compound & system & functional & remark & mixing energy relative to isostructural BiSb$_3$Te$_6$ and BiSb$_3$Se$_6$ sheets [meV per atom] \\
\hline
BiSb3Te3Se3 & sheet & HSE06 & doubtful: it includes the strain energy of another functional's geometry & 12.39 \\
BiSb$_3$Se$_5$Te & 2D sheet & HSE06 & doubtful: it includes the strain energy of another functional's geometry & 18.02 \\